Simulation summary

## MgY<sub>3</sub>Ir<sub>2</sub>RhZn<sub>2</sub> in Amm2
PET-MAD-S 1.6 (machine-learned potential) results
softest optical mode frequency at q = 0 (negative if unstable): 77.36 cm-1

## UCoAl in P-62m, Hg substituting for Al, 1 in 9
PBEsol results
cell length a: 6.474 angstrom
unit-cell edge length c: 3.999 angstrom
⟨d<sub>NN</sub>⟩ (dopant site, 12-fold coordination): 2.896 angstrom
atomic volume change ΔΩ/Ω<sub>0</sub>: 1.390 %

## Si<sub>3</sub>C in P-6m2, N<sub>C</sub> defect, 1 in 8
PBEsol results
remark: doubtful
average DOS within approximately ±0.4 eV of the Fermi level: 0.206 states/eV per atom

## Ba<sub>6</sub>Ni<sub>5</sub>O<sub>15</sub> in R32, As<sub>Ni</sub> defect (site 2 of 3), 1 in 5
r2SCAN+rVV10 results
remark: doubtful: it includes the strain energy of another functional's geometry
substitution energy: -1.78 eV

## LaRhSn<sub>5</sub> in P4/mmm, Sb<sub>Sn</sub> defect (11-fold site), 1 in 20
optPBE-vdW results
remark: doubtful: it includes the strain energy of another functional's geometry
substitution energy: 0.25 eV

## Ti<sub>4</sub>WAl<sub>2</sub>C<sub>3</sub> in R3m, V<sub>W</sub><sup>0</sup> defect, 40-atom cell
optPBE-vdW results
average DOS within approximately ±0.4 eV of the Fermi level: 0.373 states/eV per atom

## In<sub>4</sub>Ga<sub>3</sub>Sb<sub>7</sub> in I-4m2, Ga<sub>i</sub><sup>0</sup> defect, 28-atom cell
LDA results
calculated energy of the lowest unoccupied state relative to the highest occupied state: 0.000 eV

## NaCrF6 in R-3, Mn substituting for Cr, 1 in 4
HSE06 results
total spin moment m<sub>s</sub> of the cell: 3 Bohr magnetons
maximum spin magnetic moment on a single atom: 0.996 Bohr magnetons

## CdZn<sub>2</sub>SeTe<sub>2</sub> in I-4m2
PET-OMat-S (machine-learned potential) results
bulk modulus B<sub>0</sub>: 43 GPa

## TiCoAl<sub>2</sub> in R-3m, (11-20) surface, 6.9 Å film
r²SCAN results
average DOS within approximately ±0.2 eV of the Fermi level: 0.689 states/eV per atom
spin polarization ratio near the Fermi energy: -11.69 %
maximum spin magnetic moment on a single atom: 1.704 Bohr magnetons

## RbCrSe<sub>2</sub> in P-3m1, (11-20) surface, 7.6 Å film
HSEsol results
electron affinity (EA): 2.93 eV

## ScNb<sub>2</sub>B<sub>4</sub> in Immm
PBEsol results
softest optical mode frequency at q = 0 (negative if unstable): 192.7 cm-1